Calculated properties

We ran r2SCAN on r2SCAN+rVV10 geometries on a surface Mo atom (bonded to 10 Mo, and to Hf of the adsorbate; level with the adsorbate-free surface's top heavy atom) beside the adsorbed product of the step Hf(NMe2)4 → Hf(NMe2)3* + NMe2* on bare Mo(110) (coverage 0.89 per nm²) (remark: the product may have lower forms) and found that its net Bader charge of the molybdenum atom in the ground state is -0.27 e and its Bader charge on core-ionised Mo, counting the hole's positive charge is -0.73 e.